DFT results

Crystal; Symmetry; Method; Shear modulus [GPa]; Young's modulus of elasticity [GPa]
Ti3Si; P42/n; DFT-r2SCAN; 72; 183
OsSbSe; Pbca; r2SCAN+rVV10; 104; 256
Mg2NiTi5N8; C2/m; DFT-r2SCAN; 177; 428
MgCu3Si4O12; P-1; r2SCAN+U; 53; 131
CuNiMn2; I4/mmm; DFT-r2SCAN; 77; 195
Co2Mn3SiO12H2; Pm; r2SCAN+rVV10; 157; 383
ZrY3P4; R-3m; DFT-r2SCAN; 72; 174
WV2O6; P42/mnm; r2SCAN+U; 100; 261
GaCr3Ti3Ge2; P-6; DFT-r2SCAN; 79; 186
MnHf3N3; P4/nmm; DFT-r2SCAN; 148; 366
CsCeBO3F2; P-1; r2SCAN+rVV10; 11; 30
NaSrCd2GeBi; P3m1; r2SCAN+rVV10; 27; 67